Simulation summary

NbMn3P4O16 (Pm) / PBE+U / magnetic moment: 0.58 μB per atom
MnGaSe2Br (P2/m) / DFT-LDA (remark: not the ground state) / magnetic moment: 0.94 μB per atom
Pb2FeNbO6 (P4/mmm), -1.6% (001) biaxial strain / DFT (PBEsol) / magnetic moment: 0.35 μB per atom
PtNi3 (Pm-3m), using the MnNi3 cell parameters / DFT-LDA (remark: doubtful) / magnetic moment: 0.39 μB per atom; vs experimental value: unstrained PtNi3 (Cu3Au type, Pm-3m): saturation moment per atom = 0.415 μB (0 K, ordered state)
CuFeZr2O6 (R3) / PBE+U / magnetic moment: 0.50 μB per atom
La3MnBr3 (Pm-3m), AFM, alternating (001) planes / DFT (PBE) (remark: doubtful) / magnetic moment: 0.00 μB per atom
IrMn (P4/mmm), +3% [110] uniaxial strain, lateral dimensions fixed / DFT (PBE) (remark: doubtful) / magnetic moment: 0.62 μB per atom
CoCu (R-3m) / AM05 / magnetic moment: 0.78 μB per atom